| Compound | Space group | Theory | Result | measured |
|---|---|---|---|---|
| WTe2 | Pnma | r2SCAN+D4 | E_form -0.12 eV per atom | WTe2 (Pmn21): formation enthalpy -38 kJ/mol (single crystal, 298.15 K, fluorine combustion calorimetry) |
| CoAuF₆ | P1̄ | r2SCAN+U | theoretical density 5.59 g cm⁻³; energy above the convex hull of competing phases 14 meV/atom | - |
| CsGdSnS₄ | P2₁ | r2SCAN+rVV10 | E_form -1.45 eV per atom | - |
| CoICl | Cc | r2SCAN+U+rVV10 | theoretical density 4.00 g cm⁻³ | - |
| silver bismuth telluride | R3̄m | HSE06 | calculated lowest direct bandgap 1.31 eV | AgBiTe2 (rocksalt (B1), Fm-3m): band gap 0.3 eV |
| Cs₂LiYSb₂ | P4₂/nmc | r²SCAN | theoretical density 4.29 g cm⁻³; atomization energy per atom 2.94 eV per atom | - |
| KSr2LaTe4 | P21/m | r2SCAN+rVV10 | calculated band-gap energy 0.98 eV | - |
| ThSn₂O₆ | P3̄1m | r2SCANh | calculated band-gap energy 4.94 eV | - |
| LiFeO2 | Pmc21 | r2SCAN+U | maximum magnetic moment on an individual atom 3.72 μ_B; magnetic polarization J 0.00 T; FM stabilisation energy against the most favourable competing order -251 meV per magnetic atom | LiFeO2 (tetragonal, I41/amd): ordered moment 4.5 μB (for Fe, 77 K) |
| Ba₂LaReO₆ | P1̄ | r²SCAN | theoretical density 7.29 g cm⁻³; energy above the convex hull of competing phases 31 meV/atom; atomization energy per atom 6.08 eV per atom; electronic density of states at the Fermi level N(E_F) 0.21 per eV per atom | - |
| CaMn₂Sb₂ | I4₁md | HSE06 | magnetic moment per atom 0.00 μB per atom | - |
| ScNiAl₂ | Cmcm | r²SCAN | G 73 GPa; Young's modulus 180 GPa | - |
| ThTi₂Si₂C | Pmmn | r²SCAN | atomic volume 17.5 Å³/atom | - |
| CaMnGe | P4/nmm | GGA-PBE | calculated band-gap energy 0.00 eV | - |
| RbPt₂RhS₆ | P3̄1m | HSE06 | calculated lowest direct bandgap 2.67 eV | - |
| NiNbO₄ | P2/c | r2SCAN+U | maximum magnetic moment on an individual atom 1.07 μ_B; magnetic polarization J 0.19 T; FM stabilisation energy against the most favourable competing order 3 meV per magnetic atom | - |
| Ba3VO5 | I4/mcm | GGA-PBE | atomic volume 17.8 Å³/atom | - |
| Li₄Mn₄NiAs₄ | P4mm | r²SCAN | calculated band-gap energy 0.00 eV | - |
| iridium hexafluoride | Im3̄m | GGA-PBE | E_form -1.50 eV per atom | formation enthalpy -580 kJ/mol (cubic) |
| B2 PdBe | Pm-3m | r²SCAN | theoretical density 8.62 g cm⁻³; atomization energy per atom 4.53 eV per atom; electronic density of states at the Fermi level N(E_F) 0.46 per eV per atom | density 8.54 g/cm³ (X-ray density) |
| NaBC₂ | C2 | r²SCAN | E_form -0.12 eV per atom | - |
| lithium calcium silicate | I4̄2m | HSEsol | calculated band-gap energy 7.28 eV | - |
| orthorhombic BiSbSe₃ | - | r2SCAN+D4 | magnetic moment per atom 0.00 μB per atom | - |
| K₃Ag₂O₄ | C2/m | r²SCAN | theoretical density 3.72 g cm⁻³; energy above the convex hull of competing phases 34 meV/atom; atomization energy per atom 3.07 eV per atom | - |
| Be₂PdS₃ | P4̄m2 | r²SCAN | E_form -0.96 eV per atom | - |
| Sr₂Zn₂SnN₄ | R3̄m | HSE06 | calculated band-gap energy 1.53 eV | - |
| CsKSc2I6 | P-6 | r2SCAN+rVV10 | E_form -1.47 eV per atom | - |
| RbBa2Ta3O10 | Amm2 | r²SCAN | magnetic moment per atom 0.00 μB per atom | - |
| zinc aluminate spinel | Fd3̄m | evGW0 from r2SCAN | minimum vertical QP gap in eigenvalue-only self-consistent GW with fixed W (evGW0) 7.61 eV | - |
| melilite-type barium magnesium disilicate | - | r²SCAN | magnetic moment per atom 0.00 μB per atom | - |
| Cs3CoI5 | Fm-3m | GGA-PBE | calculated lowest direct bandgap 1.10 eV | - |
| K2O | Pnma | r²SCAN | magnetic moment per atom 0.00 μB per atom | - |